Relaxed structures from a DFT study of these cases:
- an O vacancy with added 2 F near the interface of amorphous HfO2 on amorphous Al2O3
- an O vacancy near the interface of amorphous HfO2 on amorphous Al2O3

They can include metastable forms and reference structures, such as a clean host or a free molecule. Learned potentials proposed many of the starting structures, and made any amorphous part.

A periodic cell (Al52F2Hf40O157), relaxed in r2SCAN:
251
Lattice="11 0 0 0 11 0 0 0 23.3476" pbc="T T T"
Al 3.313 7.173 0.025
O 0.758 4.524 0.151
Hf 0.052 6.563 0.26
Hf 1.205 9.513 0.332
Hf 4.703 2.295 0.433
O 2.432 0.176 0.533
O 9.676 3.086 0.509
O 3.763 5.464 0.531
O 7.108 7.265 0.638
Hf 8.177 1.843 0.8
Hf 4.516 9.998 0.989
Hf 8.059 8.956 1.091
O 1.748 7.623 1.178
O 10.035 8.222 1.163
O 4.426 7.838 1.334
O 8.601 10.983 1.466
O 7.483 4.985 1.596
O 0.994 1.941 1.681
Hf 5.37 5.826 1.835
O 6.313 9.837 1.824
O 5.069 3.757 1.942
O 4.41 1.148 2.009
O 10.184 5.63 2.016
Hf 0.068 3.768 2.143
O 0.864 9.898 2.337
O 7.059 1.765 2.591
O 3.426 9.93 2.674
Hf 2.349 0.728 2.764
O 1.648 4.418 3.023
Hf 2.893 7.99 3.088
Hf 10.654 8.395 3.148
O 8.445 9.055 3.177
Hf 8.447 5.27 3.34
O 3.903 6.272 3.313
Hf 7.38 10.909 3.391
O 9.546 3.478 3.533
O 6.588 6.46 3.498
Hf 5.288 2.615 3.636
O 1.152 7.222 3.703
O 3.481 1.828 4.137
O 9.428 6.981 4.166
O 7.083 3.959 4.336
O 8.988 0.57 4.477
O 1.272 0.838 4.457
O 4.513 4.212 4.582
Hf 2.62 5.116 4.585
Hf 7.473 7.936 4.731
O 6.362 9.741 4.746
Hf 8.394 2.51 5.046
O 3.214 8.465 4.999
O 10.766 9.173 5
O 6.475 1.519 5.089
Hf 10.775 0.119 5.501
O 1.899 3.481 5.55
Hf 5.741 5.539 5.576
O 7.771 6.03 5.705
O 5.78 7.566 5.878
O 4.189 0.219 6.018
O 1.334 6.023 6.02
Hf 4.645 9.248 6.044
Hf 2.661 1.614 6.129
O 10.049 5.071 6.082
Hf 10.547 7.174 6.061
O 10.305 2.107 6.193
O 8.577 8.59 6.234
O 3.825 5.849 6.413
O 1.414 0.015 6.854
O 4.365 2.785 6.935
O 8.088 3.166 6.904
Hf 0.603 4.091 6.968
Hf 5.656 1.205 7.125
O 0.948 8.18 7.306
O 7.74 0.805 7.427
O 9.902 10.609 7.421
O 6.29 5.002 7.462
Hf 8.433 5.111 7.461
Hf 2.6 6.925 7.579
Hf 7.922 9.822 7.585
O 5.871 10.117 7.702
O 1.601 2.458 7.83
O 9.625 6.912 7.839
O 3.699 8.665 7.88
Hf 9.405 1.798 8.085
O 10.043 3.808 8.412
O 1.482 5.341 8.373
Hf 0.639 9.898 8.358
O 3.748 0.753 8.535
Hf 4.948 4.015 8.593
O 5.92 2.212 8.895
O 4.09 5.88 9.245
O 0 0.815 9.357
O 8.399 9.242 9.379
Hf 4.272 10.007 9.433
O 8.359 5.504 9.497
Hf 2.163 1.623 9.591
O 3.235 3.475 9.705
O 2.098 10.31 9.757
Hf 9.405 7.314 9.861
O 5.78 8.447 9.946
O 0.022 8.626 9.924
O 8.83 2.153 9.983
O 2.286 7.228 10.137
Hf 2.155 5.155 10.184
O 0.761 3.773 10.538
O 5.885 4.041 10.46
Hf 9.454 4.052 10.544
O 5.843 10.986 10.457
Hf 4.551 7.193 10.761
Hf 5.516 1.992 10.895
O 10.466 6.022 11.028
O 3.651 1.353 11.149
Hf 7.241 9.628 11.076
O 3.665 8.985 11.238
Hf 10.207 0.829 11.285
Hf 1.538 8.889 11.37
O 8.271 7.806 11.454
O 1.251 1.446 11.586
O 8.319 0.183 11.782
O 8.11 4.425 12.041
O 5.977 6.425 12.031
O 10.117 2.707 12.095
Al 6.278 4.606 12.128
F 3.189 5.87 12.126
O 10.998 10.093 12.112
Al 0.83 3.172 12.219
F 4.758 3.587 12.529
O 6.612 2.013 12.611
Al 2.741 1.212 12.697
Al 10.734 6.256 12.776
Al 7.391 7.249 12.934
O 1.15 7.406 12.856
O 6.779 9.059 12.974
O 0.652 4.77 13.103
O 2.142 10.473 13.226
Al 8.17 1.315 13.319
O 2.179 2.872 13.368
O 9.056 6.312 13.549
O 4.285 0.67 13.58
O 9.866 0.743 13.677
Al 2.686 6.655 13.743
O 6.592 4.639 13.938
Al 0.356 10.67 13.889
Al 8.347 4.536 13.955
O 3.53 8.216 13.997
Al 5.661 1.603 14.104
Al 3.618 10.057 14.246
O 8.649 2.807 14.299
O 7.026 0.476 14.503
O 4.314 5.874 14.479
Al 6.832 9.711 14.635
Al 1.515 4.072 14.682
O 6.73 7.287 14.722
O 0.866 1.185 14.938
Al 10.231 2.112 14.936
Al 4.894 7.535 15.014
Al 5.325 4.587 15.122
O 1.901 5.835 15.12
O 10.83 9.618 15.208
O 5.183 9.501 15.284
O 5.231 2.764 15.397
O 10.846 3.797 15.37
O 8.22 9.164 15.59
O 8.435 5.201 15.805
O 3.131 10.865 15.762
Al 8.204 7.274 15.856
Al 2.214 1.366 16.042
O 2.432 3.218 15.992
O 9.981 7.07 16.2
O 9.637 1.194 16.323
Al 10.243 5.178 16.447
Al 9.303 10.398 16.353
Al 0.049 8.444 16.506
O 4.291 7.335 16.673
O 5.821 4.885 16.871
Al 2.265 6.256 16.851
Al 4.348 10.314 17.008
Al 5.514 2.377 17.169
O 1.619 7.923 17.161
Al 7.61 4.668 17.314
O 5.337 0.702 17.442
O 7.249 2.851 17.366
O 0.718 5.507 17.381
O 7.351 7.164 17.46
Al 8.511 1.648 17.564
O 10.336 9.684 17.632
O 8.004 10.97 17.6
O 2.501 1.561 17.751
Al 2.543 3.397 17.794
Al 5.607 7.61 17.798
O 3.189 5.181 17.935
O 9.595 4.375 17.953
O 5.497 9.318 18.018
O 2.944 10.082 18.186
O 4.416 3.165 18.421
Al 4.91 4.978 18.463
Al 2.112 8.669 18.69
Al 6.813 10.291 18.669
O 1.171 3.54 18.961
Al 0.152 5.036 19.043
O 9.136 2.046 19.134
O 7.606 5.135 19.056
Al 2.691 0.513 19.248
O 5.324 6.587 19.174
Al 10.688 10.377 19.231
Al 7.995 6.995 19.253
O 0.857 0.634 19.546
O 9.711 6.913 19.514
O 7.614 8.887 19.481
Al 8.809 3.844 19.576
O 0.68 8.995 19.683
O 3.059 7.923 19.942
O 1.103 6.256 19.982
O 6.701 0.44 20.101
Al 1.001 2.3 20.205
O 2.754 1.992 20.298
O 5.354 4.447 20.283
Al 3.977 3.217 20.397
O 9.45 10.776 20.395
Al 8.266 1.281 20.529
Al 10.995 7.567 20.466
O 3.786 10.647 20.532
O 10.253 4.236 20.55
Al 2.685 6.317 20.782
O 7.829 3.047 20.851
Al 5.73 6.109 20.985
O 7.267 7.003 20.996
O 2.982 4.541 21.128
Al 3.987 8.893 21.141
Al 7.251 8.745 21.195
Al 5.286 0.316 21.262
O 5.067 2.255 21.433
O 5.665 9.387 21.549
Al 6.387 3.507 21.646
O 4.327 6.98 21.719
O 0.487 2.426 21.914
Al 9.548 10.633 22.141
O 0.073 8.107 22.181
O 8.486 1.022 22.305
Al 10.38 3.886 22.351
O 6.401 5.118 22.418
O 1.944 6.365 22.436
O 8.386 9.318 22.44
O 9.449 5.56 22.728
O 3.123 8.979 22.78
Al 2.512 4.579 22.905
O 0.087 10.969 22.887
O 5.182 0.399 23.043
O 2.833 2.815 23.239
Al 1.358 1.566 23.287
O 6.632 2.741 23.297
Al 7.784 5.746 23.339

A periodic cell (Al52F2Hf40O157), relaxed in r2SCAN:
251
Lattice="11 0 0 0 11 0 0 0 23.3476" pbc="T T T"
Al 3.313 7.169 0.014
O 0.758 4.522 0.141
Hf 0.054 6.561 0.246
Hf 1.2 9.507 0.328
Hf 4.7 2.305 0.433
O 2.429 0.173 0.53
O 9.678 3.086 0.5
O 3.764 5.46 0.521
O 7.111 7.261 0.64
Hf 8.176 1.848 0.801
Hf 4.514 9.996 0.973
Hf 8.06 8.954 1.079
O 1.747 7.615 1.171
O 10.039 8.225 1.152
O 4.425 7.835 1.324
O 8.598 10.985 1.468
O 7.486 4.978 1.582
O 0.991 1.937 1.676
Hf 5.368 5.829 1.833
O 6.312 9.835 1.81
O 5.071 3.763 1.947
O 4.409 1.157 2.008
O 10.188 5.636 2.009
Hf 0.071 3.768 2.132
O 0.872 9.878 2.34
O 7.063 1.766 2.606
O 3.435 9.931 2.664
Hf 2.351 0.726 2.755
O 1.651 4.415 3.015
Hf 2.889 7.994 3.078
Hf 10.653 8.371 3.141
O 8.441 9.043 3.169
Hf 8.444 5.264 3.32
O 3.902 6.276 3.307
Hf 7.38 10.899 3.377
O 9.544 3.473 3.516
O 6.595 6.453 3.495
Hf 5.285 2.616 3.64
O 1.157 7.205 3.698
O 3.474 1.833 4.13
O 9.418 6.968 4.168
O 7.089 3.969 4.337
O 1.27 0.835 4.449
O 8.973 0.563 4.481
O 4.514 4.216 4.588
Hf 2.615 5.122 4.575
Hf 7.463 7.93 4.729
O 6.361 9.741 4.738
Hf 8.388 2.511 5.038
O 3.204 8.479 4.989
O 10.761 9.162 4.988
O 6.46 1.542 5.118
Hf 10.768 0.11 5.486
O 1.897 3.482 5.537
Hf 5.737 5.535 5.601
O 7.754 6.043 5.743
O 5.757 7.566 5.861
O 4.194 0.238 6.009
O 1.329 6.018 6.017
Hf 4.636 9.261 6.034
Hf 2.646 1.607 6.112
O 10.038 5.065 6.079
Hf 10.533 7.163 6.06
O 10.3 2.103 6.178
O 8.574 8.586 6.231
O 3.818 5.841 6.425
O 1.409 0.009 6.841
O 8.086 3.162 6.9
O 4.348 2.81 6.96
Hf 0.604 4.091 6.954
Hf 5.644 1.222 7.153
O 0.937 8.172 7.301
O 9.891 10.611 7.405
O 7.72 0.81 7.471
O 6.272 4.992 7.499
Hf 8.423 5.102 7.471
Hf 2.596 6.926 7.581
Hf 7.911 9.821 7.579
O 5.862 10.116 7.686
O 1.597 2.451 7.812
O 9.622 6.898 7.844
O 3.693 8.667 7.87
Hf 9.406 1.788 8.072
Hf 0.633 9.89 8.347
O 10.052 3.804 8.398
O 1.47 5.343 8.374
O 3.772 0.755 8.509
Hf 4.886 4.016 8.598
O 5.925 2.29 8.928
O 4.063 5.886 9.247
O 0.004 0.801 9.342
O 8.391 9.215 9.36
Hf 4.279 10.009 9.431
O 8.364 5.482 9.514
Hf 2.16 1.602 9.572
O 3.186 3.471 9.725
O 2.104 10.297 9.73
Hf 9.42 7.31 9.859
O 5.777 8.434 9.931
O 0.02 8.636 9.921
O 8.846 2.153 9.969
O 2.281 7.235 10.148
Hf 2.113 5.171 10.196
O 5.882 10.978 10.41
O 0.734 3.757 10.534
Hf 9.526 4.027 10.514
O 5.687 4.049 10.647
Hf 4.556 7.191 10.765
Hf 5.51 1.962 10.913
O 10.53 6.032 11.001
O 3.65 1.252 11.092
Hf 7.256 9.622 11.071
O 3.676 8.983 11.232
Hf 10.222 0.8 11.275
Hf 1.549 8.892 11.373
O 8.319 7.826 11.468
O 1.271 1.432 11.559
O 8.361 0.136 11.767
O 8.221 4.472 12.034
O 6.049 6.476 12.021
O 10.119 2.67 12.085
Al 6.465 4.716 12.059
F 3.223 5.83 12.118
O 0.012 10.082 12.119
Al 0.826 3.14 12.218
O 6.737 2.016 12.496
Al 2.776 1.184 12.674
Al 10.756 6.252 12.762
O 1.18 7.393 12.848
F 4.647 2.991 12.854
Al 7.444 7.307 12.962
O 6.801 9.081 12.989
O 0.666 4.757 13.081
O 2.143 10.46 13.235
Al 8.191 1.326 13.318
O 2.134 2.819 13.385
O 4.33 0.584 13.52
O 9.087 6.329 13.555
O 9.873 0.732 13.686
Al 2.713 6.643 13.734
Al 5.59 1.754 13.944
O 6.58 4.559 13.86
Al 0.363 10.661 13.903
Al 8.368 4.54 13.973
O 3.564 8.201 13.972
Al 3.646 10.045 14.233
O 8.68 2.817 14.295
O 6.978 0.565 14.462
O 4.342 5.856 14.451
Al 6.817 9.817 14.622
Al 1.518 4.062 14.676
O 6.751 7.233 14.712
Al 10.243 2.106 14.945
O 0.86 1.158 14.973
Al 4.923 7.524 14.998
Al 5.344 4.569 15.11
O 1.923 5.825 15.105
O 10.823 9.6 15.207
O 5.2 9.48 15.292
O 5.238 2.757 15.419
O 10.855 3.801 15.366
O 8.194 9.198 15.568
O 3.173 10.884 15.746
O 8.435 5.184 15.791
Al 8.194 7.309 15.858
Al 2.229 1.365 16.035
O 2.437 3.214 15.985
O 9.963 7.074 16.211
O 9.636 1.195 16.328
Al 10.248 5.184 16.441
Al 9.299 10.4 16.355
Al 0.046 8.439 16.511
O 4.278 7.31 16.648
Al 2.292 6.26 16.837
O 5.839 4.908 16.852
Al 4.349 10.308 17.006
Al 5.531 2.338 17.162
O 1.622 7.922 17.154
Al 7.615 4.668 17.308
O 7.253 2.853 17.373
O 0.732 5.512 17.363
O 5.375 0.664 17.512
O 7.343 7.182 17.452
Al 8.515 1.65 17.568
O 10.332 9.682 17.632
O 8.003 10.975 17.602
O 2.533 1.559 17.743
Al 2.564 3.393 17.781
Al 5.591 7.596 17.782
O 3.2 5.172 17.928
O 9.607 4.386 17.95
O 5.467 9.295 18.017
O 2.934 10.084 18.171
O 4.438 3.157 18.406
Al 4.926 4.966 18.448
Al 6.759 10.331 18.64
Al 2.11 8.67 18.683
O 1.184 3.533 18.944
Al 0.172 5.026 19.024
O 7.612 5.147 19.046
O 9.139 2.057 19.137
Al 2.696 0.513 19.24
O 5.319 6.578 19.162
Al 7.982 7.025 19.244
Al 10.687 10.381 19.227
O 0.86 0.639 19.529
O 9.693 6.957 19.515
O 7.579 8.916 19.466
Al 8.814 3.858 19.574
O 0.684 9.004 19.682
O 3.06 7.924 19.933
O 1.097 6.261 19.967
O 6.697 0.452 20.11
Al 1.006 2.3 20.195
O 2.76 1.991 20.291
O 5.36 4.444 20.275
Al 3.982 3.219 20.388
O 9.455 10.786 20.394
Al 8.266 1.288 20.529
O 10.267 4.244 20.539
Al 10.993 7.575 20.458
O 3.789 10.647 20.521
Al 2.683 6.317 20.768
O 7.842 3.06 20.858
Al 5.729 6.112 20.972
O 7.256 7.022 20.986
O 2.982 4.541 21.116
Al 3.986 8.893 21.135
Al 7.241 8.767 21.179
Al 5.282 0.323 21.263
O 5.067 2.263 21.436
Al 6.39 3.511 21.643
O 5.656 9.396 21.57
O 4.325 6.981 21.709
O 0.487 2.423 21.904
Al 9.547 10.638 22.138
O 0.079 8.11 22.176
O 8.485 1.026 22.308
Al 10.381 3.884 22.339
O 6.402 5.124 22.407
O 1.944 6.362 22.424
O 8.383 9.322 22.431
O 9.448 5.559 22.718
O 3.116 8.977 22.773
Al 2.511 4.577 22.893
O 0.085 10.97 22.889
O 5.174 0.411 23.043
O 2.829 2.814 23.234
Al 1.354 1.561 23.28
O 6.632 2.747 23.299
Al 7.784 5.748 23.328

A periodic cell (Al52F2Hf40O157, charge +1, net moment 1 μB), relaxed in r2SCAN:
251
Lattice="11 0 0 0 11 0 0 0 23.3476" pbc="T T T"
Al 3.324 7.16 0.037
O 0.759 4.499 0.152
Hf 0.06 6.534 0.294
Hf 1.212 9.483 0.296
Hf 4.7 2.255 0.431
O 9.672 3.073 0.497
O 3.772 5.446 0.539
O 2.447 0.146 0.55
O 7.086 7.232 0.644
Hf 8.178 1.825 0.78
Hf 8.032 8.931 1.044
Hf 4.484 9.991 1.029
O 1.781 7.622 1.18
O 9.996 8.183 1.154
O 4.414 7.836 1.362
O 8.601 10.967 1.459
O 7.48 4.956 1.586
O 0.972 1.904 1.661
Hf 5.374 5.798 1.825
O 6.306 9.829 1.785
O 5.068 3.723 1.932
O 4.409 1.103 2.023
O 10.169 5.578 2.01
Hf 0.045 3.72 2.131
O 0.844 9.924 2.286
O 7.058 1.758 2.582
Hf 2.325 0.711 2.756
O 3.427 9.898 2.795
O 1.669 4.382 2.938
Hf 2.854 7.959 3.107
Hf 10.595 8.491 3.119
O 8.404 9.047 3.143
Hf 8.452 5.255 3.317
O 3.883 6.26 3.311
Hf 7.38 10.899 3.339
O 9.54 3.458 3.539
O 6.574 6.429 3.488
Hf 5.285 2.572 3.623
O 1.075 7.303 3.611
O 3.441 1.85 4.117
O 9.391 6.994 4.12
O 7.087 3.967 4.343
O 1.241 0.855 4.435
O 8.948 0.564 4.467
O 4.534 4.173 4.546
Hf 2.636 5.009 4.51
Hf 7.425 7.929 4.689
O 6.295 9.737 4.655
O 10.704 9.22 4.972
O 6.446 1.537 5.13
Hf 8.373 2.509 5.053
O 3.114 8.275 5.199
Hf 10.74 0.153 5.484
O 1.823 3.481 5.542
Hf 5.741 5.515 5.554
O 7.77 6.063 5.715
O 1.279 6.055 5.8
O 5.722 7.563 5.819
O 4.155 0.26 6.023
Hf 10.423 7.203 6.015
Hf 4.665 9.314 5.97
Hf 2.62 1.647 6.106
O 10.047 5.097 6.127
O 10.241 2.092 6.177
O 8.532 8.627 6.18
O 3.816 5.743 6.354
O 1.402 0.055 6.835
O 8.083 3.185 6.916
O 4.341 2.829 6.965
Hf 0.655 4.217 7.013
Hf 2.576 7.125 7.071
Hf 5.623 1.27 7.165
O 0.818 8.247 7.204
O 9.873 10.645 7.402
O 7.7 0.832 7.521
O 6.272 5.035 7.461
Hf 8.401 5.127 7.47
Hf 7.912 9.846 7.569
O 5.859 10.077 7.605
O 1.565 2.488 7.819
O 9.542 6.953 7.826
O 3.656 8.715 7.81
Hf 9.407 1.826 8.079
O 1.589 5.603 8.249
Hf 0.606 9.948 8.33
O 10.082 3.851 8.411
O 3.841 0.794 8.587
Hf 4.924 4.106 8.651
O 5.989 2.382 8.897
O 10.965 0.843 9.358
O 4.195 5.963 9.429
O 8.386 9.253 9.361
Hf 4.278 9.95 9.372
O 8.332 5.505 9.514
Hf 2.211 1.688 9.566
O 3.197 3.53 9.56
O 2.092 10.369 9.699
Hf 9.415 7.357 9.828
O 0.046 8.645 9.88
O 8.835 2.224 9.995
Hf 2.237 5.291 10.106
O 5.745 8.438 10.064
O 5.9 10.961 10.297
O 0.833 3.89 10.504
Hf 9.55 4.109 10.5
O 2.294 7.275 10.551
O 5.635 3.964 10.764
Hf 5.647 1.888 10.85
O 10.445 6.05 10.991
Hf 4.446 7.249 11.012
Hf 7.242 9.619 11.053
O 3.743 1.528 11.187
O 3.667 9.188 11.219
Hf 10.171 0.944 11.292
Hf 1.538 9.041 11.337
O 1.299 1.516 11.545
O 8.339 7.859 11.458
O 8.222 0.307 11.762
F 3.388 5.522 11.946
O 10.207 2.831 12.079
O 8.183 4.451 12.053
Al 6.449 4.751 12.067
O 6.066 6.49 12.11
O 10.944 10.198 12.069
Al 0.921 3.292 12.18
Al 2.747 1.252 12.674
O 6.457 2.08 12.717
Al 10.66 6.276 12.725
Al 7.473 7.326 12.948
O 0.884 7.572 12.86
O 6.845 9.092 12.987
O 0.702 4.883 13.117
O 2.114 10.442 13.194
Al 8.107 1.341 13.339
O 2.263 2.944 13.334
O 9.017 6.333 13.548
O 4.246 0.645 13.585
O 9.847 0.847 13.607
O 3.665 8.091 13.735
O 6.508 4.535 13.883
Al 0.285 10.71 13.856
Al 8.34 4.552 13.967
Al 2.149 7.209 14.012
Al 5.628 1.495 14.189
Al 3.608 10.033 14.208
O 8.612 2.829 14.302
O 7.023 0.436 14.529
O 4.499 5.68 14.531
Al 1.603 4.121 14.648
O 6.755 7.271 14.714
Al 6.831 9.667 14.668
O 0.89 1.205 14.871
Al 10.24 2.151 14.902
Al 4.933 7.479 14.92
O 2.161 5.846 15.138
F 1.62 8.418 15.15
O 5.136 9.432 15.203
O 10.619 9.745 15.177
O 10.885 3.833 15.302
Al 5.466 4.407 15.28
O 5.267 2.639 15.509
O 8.162 9.136 15.687
O 8.435 5.193 15.782
O 3.149 10.849 15.753
Al 8.257 7.272 15.865
Al 2.217 1.359 16.018
O 2.455 3.209 15.977
O 10.066 7.075 16.126
O 9.661 1.224 16.296
Al 10.284 5.184 16.414
Al 0.192 8.487 16.388
Al 9.326 10.389 16.364
O 4.282 7.23 16.57
O 5.882 4.85 16.947
Al 2.341 6.253 16.944
Al 4.3 10.261 17.034
Al 5.575 2.27 17.295
O 0.782 5.415 17.33
O 7.286 2.835 17.417
Al 7.685 4.696 17.372
O 1.571 7.803 17.403
O 5.399 0.58 17.531
O 7.384 7.058 17.451
Al 8.583 1.657 17.578
O 10.436 9.682 17.602
O 8.056 10.984 17.623
O 2.542 1.536 17.73
Al 5.617 7.509 17.735
Al 2.553 3.371 17.789
O 9.587 4.413 17.93
O 5.492 9.219 17.915
O 3.239 5.122 17.985
O 2.917 10.049 18.201
O 4.459 3.097 18.46
Al 4.954 4.909 18.529
Al 6.754 10.306 18.587
Al 2.08 8.664 18.801
O 1.17 3.509 18.945
Al 0.182 5.023 19.026
O 7.623 5.119 19.123
O 9.194 2.057 19.154
O 5.331 6.557 19.159
Al 10.689 10.357 19.219
Al 2.681 0.5 19.254
Al 7.998 6.996 19.266
O 7.574 8.884 19.417
O 0.851 0.629 19.52
O 9.71 6.928 19.525
Al 8.824 3.834 19.61
O 0.669 9.019 19.795
O 1.106 6.242 19.987
O 3.068 7.905 19.996
O 6.696 0.424 20.082
Al 0.979 2.282 20.198
O 2.737 1.974 20.301
O 5.344 4.429 20.312
Al 3.961 3.19 20.431
O 9.441 10.759 20.374
Al 8.268 1.254 20.511
O 10.276 4.236 20.546
Al 10.99 7.548 20.497
O 3.787 10.631 20.525
O 7.827 3.014 20.849
Al 2.686 6.295 20.806
Al 5.748 6.106 20.996
O 7.268 7.025 20.995
O 2.973 4.518 21.146
Al 7.258 8.773 21.141
Al 4.006 8.879 21.163
Al 5.29 0.293 21.261
O 5.064 2.229 21.446
O 5.677 9.387 21.535
Al 6.391 3.484 21.65
O 4.349 6.96 21.744
O 0.482 2.41 21.91
Al 9.563 10.62 22.119
O 0.09 8.08 22.218
O 8.492 1.001 22.295
Al 10.395 3.877 22.346
O 6.434 5.1 22.404
O 8.395 9.305 22.41
O 1.952 6.345 22.456
O 9.464 5.552 22.726
O 3.141 8.971 22.789
Al 2.513 4.556 22.924
O 0.111 10.957 22.853
O 5.161 0.361 23.048
O 2.833 2.786 23.244
Al 1.355 1.533 23.273
O 6.625 2.716 23.296
Al 7.799 5.729 23.338
